At the a learned potential (on structures that it relaxed and DFT didn't) level, orthorhombic CsPbCl3 (Pnma) (ion: Cl, by: vacancy, directions: 3) shows a ML-potential V_Cl diffusion barrier E$_{mig}$ for transport in all three directions of 0.28 eV.